Computed values

According to r2SCAN with HSE06 band edges, a Ba vacancy in orthorhombic GaNdBaO4 (space group P212121, #19) (remark: further charges may be stable; 4f levels left out) has a charge-state transition level (2+/0) referenced to the VBM of 0.34 eV, a charge-state transition level (2+/0) under the CBM of 5.14 eV, a charge-state transition level (0/1−) referenced to the VBM of 1.15 eV, a charge-state transition level (0/1−) under the CBM of 4.33 eV, a charge-state transition level (1−/2−) referenced to the VBM of 1.20 eV and a charge-state transition level (1−/2−) under the CBM of 4.27 eV.
According to r2SCAN with HSE06 band edges, Al on Hf's site in Hf7TiO16 (space group P1) (site 1a at 0.01 0.52 0.06) (remark: further charges may be stable) has a 0–0 transition energy for electron capture starting from charge state 0 of 3.81 eV, a dFC (electron capture, initial charge state 0) of 1.34 eV, a mean phonon energy of the q → q − 1 electron-capture transition with q = 0 of 53 meV, a lower bound on the Huang–Rhys factor S for electron capture in charge state 0 of 25.3, a classical activation energy for non-radiative electron capture by a centre of charge 0 of 1.14 eV and a photoluminescence peak energy for radiative recombination of a conduction-band electron with the defect in charge state 0 of 2.47 eV.
At the r2SCAN+rVV10 with HSE06 band edges level, Zr substituting for La in hexagonal SnCuLa3Se7 (space group P63, #173) shows an emission bandwidth at 300 K for hole capture by a center of charge 0 of 0.28 eV.
According to r2SCAN+rVV10, rhombohedral NiPS3 (space group R-3, #148) has a depth of the monolayer conduction band minimum below the vacuum level of 4.59 eV, a monolayer thickness t (top to bottom atomic plane) of 3.06 Å, a lattice strain on going from bulk to free-standing monolayer of 0.0 %, an interlayer distance in the bulk crystal of 6.34 Å and a shortest distance between atoms in adjacent layers of 3.80 Å.